W in place of one Si atom in the top plane of the Si-terminated MnP-type RhSi(011) surface, shortest axis b, longest axis c / RPBE on rescaled rev-vdW-DF2 geometries (remark: the same calculation in rev-vdW-DF2 missed its lab check on pure metals; magnetic, but relaxed without spin; reference state: a whole plane shifted sideways, so it may depend on the slab's size) / E_seg (vs. equivalent site 4.2 Å deep, negative when this site is preferred) 0.36 eV
InAs (indium monoarsenide) (space group F-43m, cubic), tin on an indium site at an antiphase domain boundary lying on (110), after a lateral shift from the ideal structure, charge state +1 / HSE06 on r2SCAN geometries (remark: not checked against measurements; the reference site may not be converged) / ΔE_seg (site adjacent to the fault plane, nearest position, negative = segregation favored) -0.295 eV
AlP (aluminum monophosphide) (space group F-43m, cubic), substitutional Ga on the Al site at the (111) intrinsic stacking fault, q = 0 / PBEsol on rescaled r2SCAN geometries (VASP) (remark: not checked against measurements) / ΔE_seg (site adjacent to the fault plane, nearest position, negative = segregation favored) 0.010 eV / ΔE_seg (most favorable site near the fault, negative = segregation favored) 0.001 eV
WSi₂ (tungsten silicide) (space group I4/mmm, tetragonal), substitutional Ge on the Si site at a stacking fault on the (110) plane, one half-crystal displaced by 1/4[1-11] relative to the other / PBEsol on r2SCAN geometries (remark: not checked against measurements) / ΔE_seg (site adjacent to the fault plane, nearest position, negative = segregation favored) 0.045 eV / ΔE_seg (most favorable site near the fault, negative = segregation favored) -0.002 eV
InN (indium mononitride) (space group P6₃mc, hexagonal), Al_In at the (0001) I1 stacking fault, q = 0 / r2SCAN (remark: not checked against measurements) / ΔE_seg (site adjacent to the fault plane, nearest position, negative = segregation favored) 0.021 eV / ΔE_seg (most favorable site near the fault, negative = segregation favored) 0.001 eV / Δγ per 1% of sites (dilute random solution estimate) -0.2 mJ/m²
BN (space group F-43m), Ge on B's site at the coherent twin boundary on (111), a rotation twin, charge +1 / r2SCAN (remark: not checked against measurements) / dopant segregation energy at the site closest to the fault plane, taken from the side of the polar fault with the lower dopant energy, negative values meaning segregation is favored -0.100 eV / dopant segregation energy at the most favorable site near the fault, taken from the side of the polar fault with the lower dopant energy, negative values meaning segregation is favored -0.140 eV
single Ta_Si defect 1.5 Å beneath the Si-terminated IrSi(011) surface, shortest axis b, longest axis c / r2SCAN+rVV10 on rescaled rev-vdW-DF2 geometries (remark: the same calculation in rev-vdW-DF2 missed its lab check on pure metals; a whole plane shifted sideways, so it may depend on the slab's size; reference state: a whole plane shifted sideways, so it may depend on the slab's size) / E_seg (vs. equivalent site 4.5 Å deep, negative when this site is preferred) 0.11 eV
In in place of one Si atom 3.0 Å below the Co/Si-terminated CoSi(100) surface / RPBE on rescaled rev-vdW-DF2 geometries (remark: the same calculation in rev-vdW-DF2 missed its lab check on pure metals) / E_seg (vs. equivalent site 4.4 Å deep, negative when this site is preferred) -0.08 eV
Ru (elemental ruthenium) (space group P6₃/mmc, hexagonal), V replacing Ru at the peak of the γ-surface path for a 1/3[1-100] displacement on (0001) / PBEsol on r2SCAN geometries (remark: not checked against measurements; the reference site may not be converged) / ΔE_seg (site adjacent to the fault plane, nearest position, negative = segregation favored) -0.117 eV
Pt (space group Fm-3m), Pb on Pt's site at the top of the slip by 1/6[11-2] on (111) / PBEsol on r2SCAN geometries (remark: not checked against measurements) / ΔE_seg (site adjacent to the fault plane, nearest position, negative = segregation favored) -0.256 eV
InP (space group F-43m), As on P's site at the antiphase boundary on (110), after sliding sideways from the ideal structure, charge 0 / PBEsol on r2SCAN geometries (remark: not checked against measurements; the reference site may not be converged) / ΔE_seg (site adjacent to the fault plane, nearest position, negative = segregation favored) 0.033 eV / ΔE_seg (most favorable site near the fault, negative = segregation favored) 0.016 eV
AlN (aluminium nitride) (space group P6₃mc, hexagonal), Y_Al at the (0001) I1 stacking fault, q = 0 / PBEsol on r2SCAN geometries (remark: not checked against measurements) / ΔE_seg (site adjacent to the fault plane, nearest position, negative = segregation favored) -0.081 eV
Al₃Sc (scandium trialuminide) (space group Pm-3m, cubic), Sc-site Si at the (111) superlattice intrinsic stacking fault, one half-crystal displaced by 1/3[-1-12] relative to the other / PBEsol on r2SCAN geometries (remark: not checked against measurements) / ΔE_seg (site adjacent to the fault plane, nearest position, negative = segregation favored) -0.389 eV
C in place of one Ta atom 3.3 Å below the Si-terminated TaSi2(10-12) surface, C relaxes off the site / RPBE on rescaled rev-vdW-DF2 geometries (remark: the same calculation in rev-vdW-DF2 missed its lab check on pure metals; a host atom moved far off its site; reference state: a host atom moved far off its site; reference state: metastable, as the impurity lies lower away from the site) / E_seg (vs. equivalent site 4.2 Å deep, negative when this site is preferred) -0.87 eV
Nb (columbium) (space group Im-3m, cubic), Se replacing Nb at the peak of the γ-surface path for a 1/2[1-11] displacement on (110) / PBEsol on r2SCAN geometries (remark: not checked against measurements) / ΔE_seg (site adjacent to the fault plane, nearest position, negative = segregation favored) -0.413 eV
GaAs (gallium monoarsenide) (space group F-43m, cubic), Sc_Ga at the (111) CTB, rotation-type twin, total supercell charge 0 / HSE06 on r2SCAN geometries (VASP) (remark: not checked against measurements) / ΔE_seg (site adjacent to the fault plane, nearest position, negative = segregation favored) -0.053 eV / ΔE_seg (most favorable site near the fault, negative = segregation favored) -0.058 eV
GaP (gallium monophosphide) (space group F-43m, cubic), bismuth on a phosphorus site at an antiphase domain boundary lying on (110), after a lateral shift from the ideal structure, charge state 0 / HSE06 on r2SCAN geometries (VASP) (remark: not checked against measurements; the reference site may not be converged) / ΔE_seg (site adjacent to the fault plane, nearest position, negative = segregation favored) -0.239 eV
AlAs (aluminium arsenide) (space group F-43m, cubic), carbon on an arsenic site at an antiphase domain boundary lying on (110), after a lateral shift from the ideal structure, charge state -1 / HSE06 on r2SCAN geometries (remark: not checked against measurements; the reference site may not be converged) / ΔE_seg (site adjacent to the fault plane, nearest position, negative = segregation favored) 0.329 eV / ΔE_seg (most favorable site near the fault, negative = segregation favored) -0.141 eV
ZnTe (zinc telluride) (space group F-43m, cubic), Cu in an interstitial site at the coherent twin boundary with (111) twin plane, rotation-type twin, total supercell charge +1 / HSE06 on r2SCAN geometries (remark: not checked against measurements) / minimum segregation energy over sites in the planar fault, for the side of the polar fault on which the defect has the lower energy, negative if bound to the fault -0.023 eV
Au (space group Fm-3m), Pb on Au's site at the top of the slip by 1/6[11-2] on (111) / PBEsol on r2SCAN geometries (remark: not checked against measurements) / ΔE_seg (site adjacent to the fault plane, nearest position, negative = segregation favored) -0.159 eV
Si (elemental silicon) (space group Fd-3m, cubic), substitutional Ga on the Si site at the (111) intrinsic stacking fault, q = -1 / r2SCAN (VASP) (remark: not checked against measurements; may be wrong, to judge by measurements) / ΔE_seg (site adjacent to the fault plane, nearest position, negative = segregation favored) -0.035 eV
GaSb (gallium(III) antimonide) (space group F-43m, cubic), Sb vacancy at the (110) antiphase boundary, q = +1 / PBEsol on rescaled r2SCAN geometries (VASP) (remark: not checked against measurements) / ΔE_seg (site adjacent to the fault plane, nearest position, negative = segregation favored) -0.545 eV
Rh (space group Fm-3m), Ru on Rh's site at the top of the slip by 1/6[11-2] on (111) / r2SCAN (remark: not checked against measurements) / ΔE_seg (site adjacent to the fault plane, nearest position, negative = segregation favored) 0.067 eV / ΔE_seg (most favorable site near the fault, negative = segregation favored) -0.039 eV / Δγ per 1% of sites (dilute random solution estimate) 1.0 mJ/m²
SiC (carborundum) (space group F-43m, cubic), He occupying an interstitial site at a (111) extrinsic fault, q = 0 / PBEsol on r2SCAN geometries (remark: not checked against measurements) / ΔE_seg (most stable site in or adjacent to the fault, < 0 if bound) -0.532 eV